{"formula": "rhombohedral Ca2Fe6O11 (10-11) surface", "sg": "R32, rhombohedral", "xc": "r²SCAN+U", "remark": "may be polar", "surface energy per unit area [J/m²]": 1.20}
{"formula": "Nowotny–Juza LiZnAs", "xc": "the study of doping limits (r²SCAN, against HSE06's band edges)", "lowest Fermi level attainable by p-type doping, referenced to the VBM [eV]": -0.47, "EC − EF at the n-type doping limit [eV]": 0.70}